Simulation summary

We ran rMS-RPBEl on ScAgCuSi (#216) and found that its ΔH_f is -0.2 eV atom⁻¹. We ran PET-OMAD-S (machine-learned potential) on Ca2Rh (Fm-3m) and found that its ΔH_f is -0.2 eV atom⁻¹.